First-principles data

Q: What does DFT-r2SCAN give for S(i) in RhSi (rhodium silicide) (space group Pnma) (most stable site, S next to 1 Si and 3 Rh, host Si displaced off the lattice sites)?
A: The smallest ħω of the three localized S modes in a rigid host lattice is 50 meV, the intermediate ħω of the three localized S modes in a rigid host lattice is 57 meV and the highest S vibrational frequency ħω in the rigid-lattice approximation is 58 meV.